Calculated properties

At the evGW0@PBEsol level, BaSr3O8 (space group Fmmm) (-2% uniaxial strain parallel to [001]) shows a computed Eg (direct) of 5.235 eV.
According to r²SCAN, stannite Ag2ZnSiSe4 (space group I-42m) has a computed Eg (direct) of 0.890 eV.
At the DD-r2SCANH level, C5H11NO5 (space group Cc) (under 6 GPa pressure) shows a computed Eg (direct) of 9.009 eV.
At the HSE06 level, Cd2Zn5Te7 (space group R3m) shows a computed Eg (direct) of 1.787 eV.
According to HSE06, NbO2 (niobium dioxide) (space group C2/m) (remark: doubtful) has a computed Eg (direct) of 0.841 eV.
According to WC, Sc2NaAgTe4 (space group Ima2) has a computed Eg (direct) of 0.652 eV.
At the SG4 level, AgGaP2Se6 (space group P-31c) shows a computed Eg (direct) of 0.665 eV. In the lab, AgGaP2Se6 (α, orthorhombic, Pbca) shows a band gap of 2.6 eV.
At the HSE06 level, Cd3Zn5S6Te2 (space group P3m1) (under biaxial strain of +0.8% in the (0001) plane) shows a computed Eg (direct) of 1.202 eV, an E_strain of 1.063 meV atom⁻¹ and a direction-averaged in-plane stress σip (positive for tension) of 0.871 GPa.
According to HSE06, In2AlGa2P4As (space group Cm) (+1.2% uniaxial strain parallel to [100]) has a computed Eg (direct) of 1.856 eV, an E_strain of 1.269 meV atom⁻¹ and a longitudinal stress in uniaxial tension (+) or compression (−) of 1.493 GPa.
At the HSE06 level, MgZnPb4Sn2Se4S4 (space group Pm) shows a computed Eg (direct) of 1.277 eV.
According to WC, ZnSnCl6 (space group R-3) (under biaxial strain of +1.5% in the (0001) plane) has a computed Eg (direct) of 1.752 eV.
According to HSE06, Zn2Sb2O7 (space group C2/m) (-1.2% uniaxial strain along [001]) has a computed Eg (direct) of 3.629 eV, a harmonic average of the effective mass of holes over crystal directions of 2.654 mₑ, an E_strain of 0.296 meV atom⁻¹ and a longitudinal stress in uniaxial tension (+) or compression (−) of -0.427 GPa.
According to GW (G0W0@r2SCAN), Sn3Ge3Se5Te (space group P4mm) (under biaxial strain of +1.6% in the (001) plane) has a computed Eg (direct) of 0.600 eV.
At the HSEsol level, Pb5S2SeTe2 (space group I4mm) ((110) plane strained biaxially by +2.4%, remaining dimensions unchanged) shows a computed Eg (direct) of 0.986 eV.
According to PBE0-1/3, Ta4Ir5P5 (space group I-4) (under 2 GPa pressure) has a computed Eg (direct) of 2.943 eV.
According to SG4, Pb2Hg2S3Te (space group Amm2) has a computed Eg (direct) of 0.450 eV.
At the HSE06+D3(BJ) level, ScInSe3 (space group R3m) (with the lattice vectors of YInSe3) shows a computed Eg (direct) of 1.518 eV.
At the r²SCAN level, LaInGeN2O2 (space group P3m1) (with the lattice vectors of LaYGeN2O2) shows a computed Eg (direct) of 1.425 eV.
According to GW (G0W0@HSE06), In2Ga2B4AsP7 (space group P1) (ordering with P1 symmetry, 32% of pairs unlike) (remark: doubtful: a label or description may not fit the structure that was computed) has a computed Eg (direct) of 1.124 eV.
According to r2SCANh, Y3ScAl4O12 (space group Pm) has a computed Eg (direct) of 6.410 eV.
At the MS0 level, In2Si2O7 (indium disilicate) (space group P21/m) shows a computed Eg (direct) of 3.199 eV.
At the vdW-DF-cx level, Ca2NbN3 (space group C2/c) ((010) plane strained biaxially by -3%, remaining dimensions unchanged) shows a computed Eg (direct) of 2.313 eV.
According to HSEsol, Hg2Mg3SSe4 (space group R3m) has a computed Eg (direct) of 0.927 eV.
At the HSE06+D3 level, 4H-tin(IV) sulfide (space group P63mc) (+1% uniaxial strain parallel to [11-20]) shows a computed Eg (direct) of 2.522 eV, a median photon energy hν for optical transitions of 6.724 eV, an E_strain of 0.845 meV atom⁻¹ and a longitudinal stress in uniaxial tension (+) or compression (−) of 1.179 GPa. In the lab, unstrained SnS2 (CdI2 type, P-3m1) shows a smallest direct gap of 2.88 eV (single crystal, forbidden direct transitions, optical absorption).
According to HISS, Al2CS (space group P-4m2) has a computed Eg (direct) of 2.764 eV and a harmonic average of the effective mass of holes over crystal directions of 0.486 mₑ.
At the HSE06+D3 level, Bi4As2Te3 (space group P-3m1) shows a computed Eg (direct) of 0.463 eV.
At the DD-PBE0 level, SrPdSb2O6 (space group R3) (with the lattice vectors of SrPdBi2O6) shows a computed Eg (direct) of 1.546 eV.
According to HSE03, LaAlRu2O6 (space group R3) has a computed Eg (direct) of 1.421 eV.
At the GW (G0W0@r2SCAN) level, Al5N3O3 (space group Pmm2) shows a computed Eg (direct) of 6.015 eV.
At the evGW0@r2SCAN level, MgZnSeTe (space group R3m) shows a computed Eg (direct) of 2.095 eV.
At the r²SCAN level, K2PbSnGeS4 (space group Cm) (with the lattice vectors of K2PbSnGeSe4) shows a computed Eg (direct) of 1.460 eV.
According to LC-ωPBE, Cd4OS3 (space group Pmn21) has a computed Eg (direct) of 6.713 eV.